Simulation summary

* zinc-blende SiGe in F-43m, vacancy of Si, an ordered alloy, charge +1, spin 1/2, about C3v symmetry, nucleus: Ge with 4 Si at 2.40 to 2.41 Å, 4.0 Å from the atom with the most spin, mean of 3 alike: DD-PBE0 on HSE06 geometries (remark: sensitive to the k-mesh; the isotropic part lacks core polarization) a_iso(⁷³Ge) -8.57 MHz, ⁷³Ge anisotropic hf coupling A_aniso (A∥ = A_iso + 2A_aniso) -2.12 MHz